First-principles data

According to rev-vdW-DF2, phosphorus(III) iodide (PI₃) (space group No. 148) has a hole eff. mass (directional harmonic avg.) of 1.553 m0.

At the r²SCAN level, monoclinic disodium carbonate ((001) plane strained biaxially by +1.5%) (remark: doubtful) shows a hole eff. mass (directional harmonic avg.) of 3.318 m0.

According to mBJ, 15R-zinc monosulfide (space group No. 160) (+4.5% shear, axes [112̄0] and [11̄00]) has a hole eff. mass (directional harmonic avg.) of 0.654 m0. Experimentally, unstrained ZnS (phase not stated) has a hole mass of 0.57 m_e (weighted average).

At the LAK level, Ba₂TiSnO₆ (space group No. 123) (under an applied pressure of 8 GPa) (remark: doubtful) shows a hole eff. mass (directional harmonic avg.) of 1.162 m0.

According to PBE, ZrMoO₅ (space group No. 6) has a hole eff. mass (directional harmonic avg.) of 1.870 m0.

According to PBEsol, TiSiC₂ (space group No. 156) (ordered P3m1 structure with 38% unlike-atom pairs) has a hole eff. mass (directional harmonic avg.) of 1.820 m0 and an energy difference ΔE with respect to the P63mc ordered configuration of -5.426 meV/atom.

At the PBEsol level, Cd₃SSeTe (space group No. 44) shows a hole eff. mass (directional harmonic avg.) of 0.145 m0.

At the LDA level, Pb₃SnTi₂O₉ (space group No. 65) shows a hole eff. mass (directional harmonic avg.) of 0.472 m0.